Computed values

Formula & Symmetry & System & Theory & Remark & Surface energy σ [J/m^2] \\
\hline
orthorhombic Ag$_3$PS$_4$ (silver thiophosphate) & Pmn2$_1$ & (100) surface plane, 3.8 Å thin film & LAK & doubtful: it includes the strain energy of another functional's geometry & 0.4 \\
B2 FeCo & Pm-3m & (110) surface, 9.9 Å film & MEAM (force field) & - & 2.5 \\